Pnnm NiSb2(101) on P42/mnm ZnSb2O6(100); r2SCAN+rVV10 (remark: this method failed a lab check: work of separation); work of separation 0.958 J/m²
Fm-3m KBr(100) contacted by P4_12_12 Ti5Si4(001); r2SCAN+rVV10 with HSE06 band edges (remark: this method failed a lab check: a barrier's change between two metals on one substrate); electron barrier 0.992 eV; hole barrier 4.52 eV